Within rev-vdW-DF2, an ordered monolayer of the phosphonic acid C12H27O3P (R-PO(OH)2 → RPO3H* + ½ H2, R = dodecyl) on bare Co(0001) surface (coverage 3.81 molecules nm⁻², 1 per surface cell) (remark: this kind of calculation missed its lab check) is found to have a monolayer thickness (from the uncoated surface's top atom to the molecules', not counting H) of 12.7 Å.
An ordered monolayer of the carboxylic acid C3H6O2 (R-COOH → RCOO* + ½ H2, R = ethyl) on bare W(110) surface (coverage 4.72 molecules nm⁻², 1 per surface cell) was studied in rev-vdW-DF2 (remark: this kind of calculation missed its lab check), where its monolayer thickness (from the uncoated surface's top atom to the molecules', not counting H) equals 4.3 Å.